Computed values

We ran optB88-vdW//rev-vdW-DF2 on the surface reaction Al(C2H5)3Cl_ads → Al(C2H5)2Cl_ads + C2H5_ads at the Al/Ru-terminated (110) surface of RuAl (remark: the same calculation in rev-vdW-DF2 missed its lab check; a bond is so stretched that an adsorbate may be little more than its pieces) and found that its energy barrier for the surface reaction from the adsorbed initial state is 0.25 eV.
We ran RPBE//rev-vdW-DF2 on the reaction RuCp(CO)2* → Ru(CO)2* + (Cp)* on Ru(10-11) (remark: a much lower path may exist; DFT didn't follow the whole path) and found that its energy barrier for the surface reaction from the adsorbed initial state is 1.57 eV.
We ran r²SCAN+rVV10//rev-vdW-DF2 on the CHCHO* fragmentation step giving HCO* + CH* on an Ir(100) slab (remark: the same calculation in rev-vdW-DF2 missed its lab check) and found that its energy barrier for the surface reaction from the adsorbed initial state is 1.11 eV.
We ran RPBE//rev-vdW-DF2 on the reaction Si2H6* → 2 SiH3* on Rh(211) precovered with 5.6 Cl per nm² (1.07 nm² cell) (remark: an adsorbed state may be short-lived; only a state on top of the layer, and a chemisorbed one may have been missed; it may split as it lands; the path may rise further; only an estimate, as no saddle converged; the reactant is unbound in this method, so this means little) and found that its energy barrier for the surface reaction from the adsorbed initial state is 0.47 eV.
We ran optB88-vdW//rev-vdW-DF2 on the decomposition of adsorbed CH2N to adsorbed HCN and adsorbed H on aluminum-terminated θ-CuAl2(001) with 8.2 preadsorbed nitrogen atoms per square nanometer (1.46 nm² surface supercell) (remark: the same calculation in rev-vdW-DF2 missed its lab check on clean surfaces' barriers; the surface itself rearranges; the layer rearranges into a higher form than its reference, and a lower one may exist; the layer has a lower arrangement that the search missed; the search may have missed a lower arrangement of the layer; may include a further rebuilding of the surface) and found that its energy barrier for the surface reaction from the adsorbed initial state is 1.14 eV.
We ran RPBE//rev-vdW-DF2 on the reaction Al(CH3CH(CH2)CH3)(Cp)* → Al(Cp)* + CH3CH(CH2)CH3* on Al-terminated NiAl(100) (remark: an adsorbate's ring lies on the surface, and has nearly left its metal) and found that its energy barrier for the surface reaction from the adsorbed initial state is 0.86 eV.